monoclinic ordered Ba$_{2}$Se$_{0.5}$S$_{2.5}$ (Cm); DD-PBE0; computed band gap 2.93 eV
monoclinic Al$_{2}$Cu (C2/m); r2SCAN+SOC; computed band gap 0.00 eV; vs lab value: Al2Cu (Al2Cu type, I4/mcm): band gap 0 eV (a metal, no gap)